| Compound | Functional | Remark | Result | experimental value |
|---|---|---|---|---|
| film of Sb2S3(100) on SmSF(001) | r²SCAN+rVV10 with HSE06 band edges | 4f levels left out | valence band step from SmSF to Sb2S3 0.83 eV; conduction band step from SmSF to Sb2S3 0.58 eV | - |
| Ta2AlC on a ZnO(0001) substrate | r²SCAN with HSE06 band edges | this method failed its lab check | electron barrier height -0.67 eV; hole barrier height 3.17 eV | - |
| Y5Ge3 on AlAs(001) | r²SCAN with HSE06 band edges | this method failed its lab check | electron barrier height 0.41 eV; hole barrier height 1.58 eV | - |
| crystalline Hf3TaC4 on amorphous HfSiO4 with 7 O/nm² between them | r²SCAN with HSE06 band edges | a learned potential made the glass; doubtful | hole barrier height 4.677 eV | - |
| film of Na2PtO2(001) on HfSiO4(110) | r²SCAN+rVV10 with HSE06 band edges | - | valence band step from HfSiO4 to Na2PtO2 5.37 eV; conduction band step from HfSiO4 to Na2PtO2 1.26 eV | - |
| amorphous Hf0.7Y0.3O1.85 on GaN | dielectric-dependent PBE0 | a learned potential made the glass | computed Eg,ins 6.188 eV | - |
| hexagonal CuI(11-20) deposited on ZnSiO3(110) | r²SCAN+rVV10 | - | interface separation energy 0.50 J/m²; shortest interfacial contact distance 1.97 Å; interface dipole barrier -0.53 eV | - |
| ZnSe/GaAs, strained to ZnSe0.9375Te0.0625 (110) | HSE06+SOC | this method failed a lab check: barrier for electrons | conduction band step from ZnSe to GaAs -0.087 eV | the interface of GaAs with ZnSe: conduction band offset 0.05 eV (ZnSe's edge is the higher, (100) face, crystalline ZnSe on GaAs(100), photoemission) |
| crystalline Hf3WN4/a-ZrO2, with 7 interfacial O atoms per nm² | r²SCAN | a learned potential made the glass | vacuum work function of the separated metal slab 5.524 eV | - |
| amorphous B0.7Nb0.3O1.8 on 4H-SiC | r²SCAN | a learned potential made the glass | density of the dielectric 2.432 g cm⁻³; electronic dielectric constant of the gate insulator 2.631 | - |
| hexagonal NbN(10-10) on KSmS2(10-14) | r²SCAN+rVV10 with HSE06 band edges | this method failed a lab check: a barrier's change between two metals on one substrate; 4f levels left out | electron barrier height 1.69 eV; hole barrier height 1.40 eV | - |
| Ta2N(0001) deposited on La2SiO5(010) | r²SCAN+rVV10 | - | shortest interfacial contact distance 1.98 Å; interface dipole barrier 2.32 eV | - |
| TiC(100) on LaOBr(001) | r²SCAN+rVV10 with HSE06 band edges | this method failed a lab check: a barrier's change between two metals on one substrate | electron barrier height 1.35 eV; hole barrier height 3.67 eV | - |
| crystalline MoV/a-ZrO2, with 2 interfacial O atoms per nm² | r²SCAN | a learned potential made the glass; this method failed its lab check | effective gate work function φm,eff 3.994 eV | - |
| AgAlTe2(101) deposited on Bi2O2Te(101) | r²SCAN+rVV10 | - | interface separation energy 0.63 J/m²; shortest interfacial contact distance 1.73 Å; interface dipole barrier 1.58 eV | - |
| 2D heterostructure Cu2WS4/GaGeTe | r²SCAN+rVV10 | - | interlayer binding energy per unit area 12.64 meV Å⁻²; interlayer separation 3.452 Å; interfacial dipole step ΔV 0.108 eV | - |
| PdGe on AlP(001) | r²SCAN | - | interfacial energy 1.03 J/m² | - |
| LaRh(010) deposited on Ca2ZnN2(001) | r²SCAN+rVV10 | this method failed a lab check: work of separation | interface separation energy 0.93 J/m² | - |
| crystalline NiPt/a-HfO2, with 7 interfacial O atoms per nm² | r²SCAN | a learned potential made the glass; this method failed its lab check | effective gate work function φm,eff 6.000 eV | - |
| I-42d AgAlTe2(101) on I-42d AgGaTe2(101), fit 2 | r²SCAN+rVV10 | not checked against measurements | valence band step from AgGaTe2 to AgAlTe2 -0.23 eV; conduction band step from AgGaTe2 to AgAlTe2 0.74 eV | - |
| P-3m1 CaMg2Sb2(0001) on P-6m2 InSe(0001) | r²SCAN+rVV10 with HSE06 band edges | - | valence band step from InSe to CaMg2Sb2 1.44 eV; conduction band step from InSe to CaMg2Sb2 1.52 eV | - |
| YNi3 on InAlP2(001) | r²SCAN | - | interfacial energy -0.64 J/m² | - |
| Pb(001)/ZnO(10−10) (wurtzite structure) interface | r²SCAN+rVV10 with HSE06 band edges | - | electron barrier height -0.03 eV | - |
| a-Hf0.8Mg0.2O1.31N0.33 gate dielectric on GaN | r²SCAN with hybrid band edges | a learned potential made the glass; this method failed a lab check: barrier for electrons | conduction band discontinuity (barrier for electrons) 1.446 eV | - |
| film of GeSe(001) on triclinic HfZrO4(001) [baddeleyite (001)] | r²SCAN+rVV10 with HSE06 band edges | - | valence band step from HfZrO4 to GeSe 3.42 eV; conduction band step from HfZrO4 to GeSe -0.62 eV | - |
| Pt(001) on ZrO2(210) (polar orthorhombic hafnia structure) | r²SCAN+rVV10 | this method failed a lab check: a work of adhesion's change between two substrates | work of interfacial separation per unit area 1.76 J/m²; min(W_sep, 2γ_metal) 1.76 J/m²; wetting angle 107 degrees | - |
| Pb(001)/B-ended TaB2(0001) (aluminium diboride structure) interface | r²SCAN+rVV10 | - | work of interfacial separation per unit area 1.36 J/m²; min(W_sep, 2γ_metal) 0.93 J/m²; wetting angle 0 degrees; interface spacing 2.50 Å | - |
| Sb2Se3(100) deposited on HgCdTe2(100) [zincblende (110)] | r²SCAN+rVV10 | - | interface separation energy 0.19 J/m²; shortest interfacial contact distance 3.44 Å; interface dipole barrier 0.10 eV | - |
| Cd(0001)/SiC(10−10) (4H structure) interface | r²SCAN+rVV10 | - | interface spacing 2.15 Å | - |
| a-Hf0.7Si0.3O1.45N0.36 gate dielectric on 4H-SiC | dielectric-dependent PBE0 | a learned potential made the glass | computed Eg,ins 5.270 eV | - |
| crystalline TiN/a-Al2O3, with 4.5 interfacial O atoms per nm² | r²SCAN with HSE06 band edges | a learned potential made the glass; doubtful | hole barrier height 2.882 eV | - |
| Nb3Ir on a H-terminated diamond(110) substrate | r²SCAN | - | interfacial energy 1.83 J/m² | - |